| Compound | Space group | Case | Functional | Work function [eV] |
|---|---|---|---|---|
| intermetallic Ti₂NbAl₉(001) surface | Immm, No. 71 | 17.2 Å film | HSE06 hybrid DFT | 4.45 |